Simulation summary

chalcopyrite-ordered GaSb₀.₅As₀.₅ by the study of doping limits (r²SCAN+rVV10, against HSE06's band edges) -> p-type doping limit relative to the valence band maximum -0.88 eV, n-type Fermi-level pinning position below the conduction band edge -0.20 eV
rhombohedral CsAcTe₂ [R-3m] by the study of doping limits (r²SCAN+rVV10, against HSE06's band edges) -> p-type doping limit relative to the valence band maximum 0.42 eV, n-type Fermi-level pinning position below the conduction band edge -0.91 eV
Ga4AlAs5 [Cmc21] by the study of doping limits (r²SCAN+rVV10, against HSE06's band edges) -> p-type doping limit relative to the valence band maximum -0.96 eV, n-type Fermi-level pinning position below the conduction band edge -0.01 eV
wurtzite AlP [P6₃mc] by the study of doping limits (r²SCAN, against HSE06's band edges) -> p-type doping limit relative to the valence band maximum -0.32 eV, n-type Fermi-level pinning position below the conduction band edge -0.52 eV
hexagonal ordered KCd₀.₅Zn₀.₅P [P-6m2] by the study of doping limits (r²SCAN, against HSE06's band edges) -> p-type doping limit relative to the valence band maximum -0.84 eV, n-type Fermi-level pinning position below the conduction band edge -0.27 eV
orthorhombic Sc₂SnSe₄ [Pnma] by the study of doping limits (r²SCAN+rVV10, against HSE06's band edges) -> p-type doping limit relative to the valence band maximum 0.18 eV, n-type Fermi-level pinning position below the conduction band edge 0.59 eV
rhombohedral ordered Ba₀.₅Ca₀.₅Se [R-3m] by the study of doping limits (r²SCAN+rVV10, against HSE06's band edges) -> p-type doping limit relative to the valence band maximum -0.57 eV, n-type Fermi-level pinning position below the conduction band edge -1.31 eV, larger of the n-type and p-type doping limits -0.57 eV
tetragonal Cs₂ZnO₂ [I4/mmm] by the study of doping limits (r²SCAN, against HSE06's band edges) -> p-type doping limit relative to the valence band maximum 0.56 eV, n-type Fermi-level pinning position below the conduction band edge -0.25 eV
NaBaSb [P-62m] by the study of doping limits (r²SCAN+rVV10, against HSE06's band edges) -> p-type doping limit relative to the valence band maximum -0.71 eV, n-type Fermi-level pinning position below the conduction band edge -0.60 eV
Ca2AsI [R-3m] by the study of doping limits (r²SCAN+rVV10, against HSE06's band edges) -> p-type doping limit relative to the valence band maximum 0.22 eV, n-type Fermi-level pinning position below the conduction band edge -0.39 eV, lower of the n-type and p-type doping limits -0.39 eV
rock-salt TlI by the study of doping limits (r²SCAN+rVV10, against HSE06's band edges) -> p-type doping limit relative to the valence band maximum -0.82 eV, n-type Fermi-level pinning position below the conduction band edge 0.61 eV
monoclinic LiBiO₂ [C2/c] by the study of doping limits (r²SCAN+rVV10, against HSE06's band edges) -> p-type doping limit relative to the valence band maximum 1.11 eV, n-type Fermi-level pinning position below the conduction band edge -0.15 eV
rhombohedral IrBO₃ [R-3c] by the study of doping limits (r²SCAN, against HSE06's band edges) -> p-type doping limit relative to the valence band maximum -2.45 eV, n-type Fermi-level pinning position below the conduction band edge 1.13 eV
SrMg2N2 [P-3m1] by the study of doping limits (r²SCAN, against HSE06's band edges) -> p-type doping limit relative to the valence band maximum 0.35 eV, n-type Fermi-level pinning position below the conduction band edge 0.23 eV